Computed values

crystal & symmetry & system & measured & method & remark & result \\
\hline
Zn2TiMg & P4/mmm & - & - & HSE06 & - & density of states within about 0.4 eV of the Fermi energy 0.411 states/eV per atom \\
Al2Te3(010) surface & Cc & 19.0 Å film & bulk Al2Te3 (hexagonal, P63mc): band gap = 2.3 eV & rev-vdW-DF2 & - & theoretical lowest direct bandgap 1.332 eV \\
AcOH & R-3m & neutral actinium self-interstitial (Ac_i), 24-atom cell, from the pure elements & - & r2SCAN & - & formation energy E_f 5.26 eV \\
Al2SrAs2(11-20) surface & P6_3/mmc & 8.0 Å film & - & PBEsol+D3(BJ) & - & conduction band minimum below the vacuum level 3.01 eV \\
AgYOSe & R-3m & chlorine replacing selenium (ClSe), 1 in 8 & - & HSE06 & doubtful: the moment doesn't fit the electron count, so bands are partly filled on this k-mesh & theoretical largest gap near E_F 0.457 eV; theoretical E_gap (HOMO-LUMO) 0.000 eV; M_tot per cell 0.750 μ_B; largest atomic spin magnetic moment 0.077 μ_B \\
AlCuNiIr(110) surface & F-43m & 4.1 Å film & - & HSE06 & doubtful: it includes the strain energy of another functional's geometry & surface energy γ 2.08 J m-2 \\
W3Al8 & C2/m & - & - & PET-MAD-S 1.6 (machine-learned potential) & - & formation energy -0.20 eV/atom \\
Sr2TaNb4O9 & P4/mmm & C substituting for O (next to 2 Ta), 1 in 18 & - & r2SCAN & - & density of states within about 0.4 eV of the Fermi energy 0.172 states/eV per atom \\
Cu2ZnI4 & P-42m & Ga substituting for Zn, 1 in 4 & - & HSE06 & - & cell parameter a 6.152 Å; c-axis lattice parameter 6.045 Å; average nearest-neighbor distance at the 4-coordinate dopant site 2.826 Å; volumetric strain based on volume per atom 1.620 % \\
Ca3ZnPS2Cl & Immm & - & - & r2SCAN & - & D_calc 2.935 g/cm³; average nearest-neighbor distance 2.731 Å; cell parameter a 5.483 Å; b-axis length 5.759 Å; c-axis lattice parameter 11.33 Å; average distance from Ca to its 6 nearest neighbors 2.833 Å \\
CdS & Cm & arsenic replacing sulfur (AsS) (site 4 of 6), 1 in 24 & - & r2SCAN & - & cell parameter a 7.196 Å; b-axis length 4.155 Å; c-axis lattice parameter 20.62 Å; average nearest-neighbor distance at the 4-coordinate dopant site 2.603 Å; volumetric strain based on volume per atom 0.511 % \\
Te2Se & R3m & two-dimensional crystal, 1 layer & - & HSE06+D3(BJ) & doubtful & VBM depth below vacuum 5.95 eV \\